{"compound": "Lu2CoGa8", "space_group": "No. 123", "system": "r2SCAN structure", "method": "HSE06 + Boltzmann transport with a constant relaxation time", "remark": "the same calculation in r2SCAN missed its lab check on Hall coefficients for a constant mean free path; so anisotropic that a polycrystal's value can lie far from the mean", "ordinary weak-field Hall coefficient at 295 K (negative if electron-like) (field along a) [×10⁻¹⁰ m³/C]": -1.41, "ordinary weak-field Hall coefficient at 295 K (negative if electron-like) (field along c) [×10⁻¹⁰ m³/C]": -3.44, "ordinary weak-field Hall coefficient at 295 K (negative if electron-like) (averaged over directions) [×10⁻¹⁰ m³/C]": -2.09}
{"compound": "CaRh2Ge2", "space_group": "I4/mmm", "system": "r2SCAN structure", "method": "PBEsol + Boltzmann transport with a constant mean free path", "remark": "the same calculation in r2SCAN missed its lab check; the mean Hall coefficient's sign depends on the scattering that is assumed", "ordinary weak-field Hall coefficient at 295 K (negative if electron-like) (field along a) [×10⁻¹⁰ m³/C]": 2.28, "ordinary weak-field Hall coefficient at 295 K (negative if electron-like) (field along c) [×10⁻¹⁰ m³/C]": -6.53, "ordinary weak-field Hall coefficient at 295 K (negative if electron-like) (averaged over directions) [×10⁻¹⁰ m³/C]": -0.656}